Simulation summary

PBE0 run on trigonal Ga2Al2PAs3 (P3m1, trigonal) finished: theoretical electronic band gap = 2.5 eV
rSCAN run on cubic Pt3Al (Pm-3m, cubic) finished: density of states within about 0.2 eV of the Fermi energy = 0.677 states/eV per atom, mean carrier speed at the Fermi energy = 4.054 10⁵ m/s
r2SCAN meta-GGA run on NiAgIn (F-43m) finished: volume per atom = 18 Å^3/atom
r2SCAN meta-GGA run on Nb3RuCN3 (Pm) finished: mean distance d_avg of the 6 nearest atoms from the Nb site = 2.221 Å